Calculated properties

Task: estimate the PBEsol result for the (001) surface plane of Na4SnSe4 (P-421c, no. 114) (14.5 Å thick film).
Answer: specific surface energy 0.33 J m⁻²

Q: What does r²SCAN+D3(BJ)-ATM give for the (110) surface plane of CuBO2 (I-42d, no. 122) (9.1 Å thick film)?
A: The ionization potential is 5.02 eV.

Q: What does SCAN+rVV10 give for a neutral Cl vacancy in NaICl2 (R-3m) (28-atom cell)?
A: The net spin magnetic moment per cell is 1 Bohr magnetons and the maximum local spin moment is 0.145 Bohr magnetons.

Task: estimate the MS0 result for Ca5Mg4Al (P4/mmm, no. 123) (remark: doubtful: it includes the strain energy of another functional's geometry).
Answer: formation energy per atom -0.08 eV/atom

Task: estimate the r2SCAN result for the (110) surface plane of Zr2ZnIn (P4/mmm, no. 123) (4.3 Å thick film).
Answer: density of states within about 0.2 eV of the Fermi energy 1.625 states/eV per atom

Q: What does HSE06 give for the (11-20) surface plane of KAgF6 (R-3m, no. 166) (11.5 Å thick film)?
A: The ionization potential is 11.39 eV.

Task: estimate the r2SCAN result for a neutral missing O atom (V_O) (next to 3 Si) in CdGa2SiO6 (P-3m1, no. 164) (40-atom host supercell, chemical potentials taken from the elemental phases).
Answer: formation enthalpy 6.24 eV

Task: estimate the HSE06 result for an Ag-on-In substitution (Ag_In) in w-indium(III) nitride (substitution level 1/18) (remark: doubtful: it includes the strain energy of another functional's geometry).
Answer: substitutional energy 5.06 eV

Q: What does LDA give for the (100) surface plane of In4GaP4As (Imm2, no. 44) (4.1 Å thick film) (remark: doubtful: it includes the strain energy of another functional's geometry)?
A: The specific surface energy is 0.64 J m⁻².

Task: estimate the r²SCAN+SOC result for a K-on-Cs substitution (K_Cs) (18-fold site) in Cs2PdBi2 (C2/c, no. 15) (substitution level 1/12) (remark: doubtful: it includes the strain energy of another functional's geometry).
Answer: substitutional energy 0.32 eV

Task: estimate the HSE06 result for a sheet of Pt2S3Se (remark: doubtful).
Answer: ionization potential 6.97 eV

Q: What does HSE06 give for the (100) surface plane of FePt2Ni (I-4m2, no. 119) (3.7 Å thick film) (remark: doubtful)?
A: The spin polarization near the Fermi level is -23.53 %.